InPt$_{2}$Sr$_{2}$ (C2/c), (010) facet, slab thickness = 11.9 Å by DFT-r2SCAN -> E$_{surf}$ 1.00 J m-2
BaAu6Ge (R-3m) by DFT-PBEsol -> B$_{0}$ 95 GPa
Cl$_{6}$MnRh (C2), two-dimensional crystal, thickness 1 layer by r²SCAN+rVV10 -> cleaving energy 0.22 J m-2
Sc2FePt (P4/mmm) by DFT-r2SCAN -> mean atomic volume 16.2 A^3/atom